When tetragonal V7Pt(100) surface [#139] (6.3 Å film) is calculated with MACE-MPA-0 (machine-learned potential), the surface energy γ is 2.36 J/m2.